Simulation summary

ceria (CeO2) (Fm-3m) / the Bethe-Salpeter equation (on r2SCAN's bands) / BSE binding energy of the lowest singlet exciton 0.449 eV / first bright exciton energy above S1 79 meV / total oscillator strength of the lowest bright exciton 1.49 per nm³ / oscillator strength f of the lowest-energy bright exciton, maximized over light polarization 1.5 per nm³ / exciton singlet–triplet splitting 19.0 meV